## 4H-SiC with 3 H added and 1 Si removed (q = +1, structure 462057)
DFT (r2SCAN) results
energy relative to the starting structure: -2.67 eV

## NaHf3Pd5 (space group I4mm)
r²SCAN+rVV10 results
magnetization M: 0.0 μB per atom

## zinc-doped InAs with a dopant concentration of 10^20 cm⁻³, grown at 700 °C and anion share 0.5
VASP (PBEsol with hybrid band edges) results
log10 of the hole concentration in cm⁻³: 19.14
base-10 logarithm of the equilibrium solubility in cm⁻³: 20.78
dopant supersaturation: -0.104 eV

## monoclinic HgSeSO7 (space group P21, monoclinic)
HSE06+D3 results
theoretical direct band gap: 4.13 eV
mass density: 4.58 g/cc
decomposition energy (negative if stable): 81 meV atom⁻¹

## rhombohedral HfPbO3 (space group R3c, rhombohedral)
DFT (r2SCAN) results
formation energy per atom: -2.8 eV atom⁻¹

## T2-Mo5SiB2
DFT (r2SCAN) results
formation energy per atom: -0.4 eV atom⁻¹

## orthorhombic Zn4SiTe6 (space group C222, orthorhombic)
hybrid DFT (HSE06) results
theoretical direct band gap: 1.89 eV

## triclinic CaHPO4 (space group P-1, triclinic)
DFT (r2SCAN) results
formation energy per atom: -2.6 eV atom⁻¹
experimental value: formation enthalpy -1820 kJ/mol (triclinic, 298 K)

## cubic ThPd3Se4 (space group Pm-3n, cubic)
r²SCAN+rVV10 results
mass density: 8.36 g/cc
decomposition energy (negative if stable): 33 meV atom⁻¹
atomisation energy per atom: 4.75 eV atom⁻¹
electronic DOS g(EF): 0.33 per eV per atom

## tetragonal Ru4CaLiAs4 (space group P4mm, tetragonal)
DFT (r2SCAN) results
mass density: 7.18 g/cc
decomposition energy (negative if stable): 178 meV atom⁻¹
atomisation energy per atom: 4.47 eV atom⁻¹
electronic DOS g(EF): 0.41 per eV per atom

## rhombohedral GdTlO2 (space group R-3m, rhombohedral)
DFT (r2SCAN) results
formation energy per atom: -2.5 eV atom⁻¹

## cubic ThO (311) surface (space group Fm-3m, cubic)
r²SCAN+rVV10 results
vacuum work function: 2.9 eV

## ZrCoGe (space group Pnma), (101) surface
PET-MAD results
ETS for N2 dissociation (relaxed and evaluated with an ML potential): 1.02 eV
E_ads(N2, molecular) (MLIP energies and geometries): -0.90 eV
dissociative adsorption energy of N2 with fragments on neighboring sites, relaxed and evaluated with a machine-learned potential: 0.48 eV

## monoclinic Sn2Pt2Ac (51-1) surface (space group C2/m, monoclinic)
DFT (r2SCAN) results
vacuum work function: 3.9 eV

## tetragonal Sn2AgPtLa (space group P4/nmm, tetragonal)
DFT-PBEsol results
average volume per atom: 23 Å^3/atom

## monoclinic PbBaSi2O6 (space group P21, monoclinic)
r²SCAN+rVV10 results
magnetization M: 0.0 μB per atom